{"formula": "BaLaFe2O6", "sg": "Fm-3m", "xc": "r2SCAN", "remark": "doubtful: the cell and its end members may not have kept one structure", "energy of mixing from BaFeO3 and LaFeO3 in the Pm-3m structure [meV/atom]": -38.74}